Simulation summary

| crystal | symmetry | system | theory | remark | result |
|---|---|---|---|---|---|
| unsupported (101̄0) nanosheet of 6 cation layers taken from the wurtzite polymorph of AlN (P6_3mc) | - | 2×1 cell, with 1 NH3 taken up on each face per 31 Å² cell | LDA on r²SCAN+rVV10 geometries | not checked against measurements | E_surf (mean of both faces, relative to the crystal and free NH3 at 0 K) 1.04 J/m2; energy relative to bulk wurtzite (P63mc) and isolated NH₃ at 0 K 166.7 meV per cation; average adsorption energy E_ads per NH₃ molecule, referenced to the clean slab (negative if favourable) -2.741 eV |
| MoCl5 adsorbed on Mo(321) precovered with 10.8 H per nm² | - | 1.11 nm² cell | r²SCAN+rVV10//rev-vdW-DF2 | the same calculation in rev-vdW-DF2 missed its lab check on clean surfaces; the layer rearranges into a higher form than its reference, and a lower one may exist; it may split as it lands | surface binding energy of the adsorbate, Eb (negative if bound) -5.43 eV |
| one oxygen atom introduced into the amorphous TiSi structure | - | in one cell, at the highest saddle of the easiest endless path, with nearby atoms Si 1.70, Ti 2.05, Ti 2.21, Ti 2.44 Å away, without zero-point energy | PBEsol on rescaled r²SCAN geometries | not checked against measurements; for H in metallic glasses such barriers are mostly above the measured ones; a learned potential made the glass | Ea,perm (per atom, vs. triplet O₂ gas) -1.94 eV |
| amorphous InGaZnO₄ with a low mass density of 5.24 g cm⁻³ | - | In atom (neighbours O at 2.02, 2.11, 2.14, 2.24 and 2.26 Å; nearest metal Zn at 3.11 Å; 3.12 Å from the defect) at an O vacancy holding two H (charge +1; as two H on metals; the missing O was bonded to 2 Ga and 2 Zn; nearest metals Ga at 1.8 Å, Zn at 2.1 Å, Ga at 2.7 Å, Zn at 3.0 Å and Zn at 3.6 Å) | LAK on r²SCAN geometries | a learned potential made the glass; the structure isn't a minimum in HSE06; the isotropic part lacks core polarization; this form is never the stable one in HSE06 | ¹¹⁵In isotropic hyperfine coupling constant -41.9 MHz; principal ¹¹⁵In hyperfine coupling constant of least magnitude -40.7 MHz; second-strongest principal hyperfine coupling to the indium-115 nucleus -41.7 MHz; strongest principal hyperfine coupling to the indium-115 nucleus -43.2 MHz |
| the gas-phase dissociation WF5(OiPr)⁻ → WF5⁻ + OiPr | - | - | ωB97M-V//ωB97X-D3(BJ) | not checked against measurements | dissociation energy at 0 K 4.06 eV |
| product complex of the gas-phase reaction MoH2Cp2 + Si(NH2)4 → MoH(NH2)Cp2 + SiH(NH2)3 | - | singlet; second reactant: a molecular model of an amino group; surface modeled: silicon nitride | ωB97X-D3(BJ) | - | Mo-H bond length (bond that breaks during the reaction) 4.11 angstrom; Mayer bond order (MBO) of the Mo–H bond cleaved during the reaction 0.00; Si-N bond length (bond that breaks during the reaction) 3.81 angstrom; Mayer bond order (MBO) of the Si–N bond cleaved during the reaction 0.00; r_Mo–N (bond formed during the reaction) 2.11 angstrom; Mayer bond order for the molybdenum–nitrogen bond established in the course of the reaction 0.90 |
| Ir(111) with 1.0 Cl/nm² on the terrace | - | etch step *Ir + *Cl → IrCl(g) (the Ir is an adatom, and takes Cl from the terrace), 1.02 nm² cell | r²SCAN+rVV10 | not checked against measurements; the saddle may be that of another motion | energy barrier 0.16 eV; Ea,rev (from the adsorbed products) 0.53 eV |
| decomposition of N₂O* to NO* + N* on the (0001) surface of ruthenium precovered with ethylbenzene at 1.3 molecules per square nanometer | - | 1.59 nm² cell, PhEt: ethylbenzene | rev-vdW-DF2 | this method missed its lab check on clean surfaces' barriers | activation barrier relative to the adsorbed reactant 0.12 eV; reverse activation barrier from the separately adsorbed products 2.19 eV; ETS relative to the gas-phase reactant -1.33 eV |
| gaseous RhOBr2 | - | name: dibromooxorhodium | ωB97M-V//ωB97X-D3(BJ) | - | 2S+1 (ground state) 2 |
| Si(100)-2×1:H, with a single H on every dimer atom | - | reaction Si-H* + Mo(MeCp)(CO)2(NO) → Si-Mo(CO)2(NO)* + MeCpH (Mo(MeCp)(CO)2(NO) = dicarbonyl(methylcyclopentadienyl)(nitrosyl)molybdenum), 1.18 nm² cell, gas at 10 Pa | transition-state theory on ωB97M-V//r²SCAN+rVV10 | r2SCAN+rVV10 missed its lab check on sticking probabilities; with estimated vibrations | log k (base 10, k in s⁻¹) for the surface reaction from the adsorbed state at 250 °C -11.3 |
| amorphous oxide with a metal composition of In:Ga:Zn = 1:1:4 | - | Zn atom (bonded to 4 O; 3.97 Å from the defect) at an O vacancy holding two H (charge +2; as one H on metal and a hydroxyl; the missing O was bonded to 4 Zn; nearest metals Zn at 2.0 Å, Zn at 2.3 Å, Zn at 2.3 Å, Zn at 2.3 Å and Zn at 3.5 Å) | r2SCAN | such values missed their lab check; a learned potential made the glass | C_Q(⁶⁷Zn) -15.9 MHz; EFG tensor asymmetry 0.30 |
| monoclinic ZrO2 | P21/c | vacancy of Zr, net spin 0 μB at charge -2 and 1 μB at charge -3, in a metastable form at charge -2 | HSE06 | one charge is never the lowest (negative U); from an extrapolated curve; such values missed their lab check | relaxation energy in charge state -2, from the equilibrium geometry of charge state -3 2.52 eV; relaxation energy in charge state -3, from the equilibrium geometry of charge state -2 4.31 eV |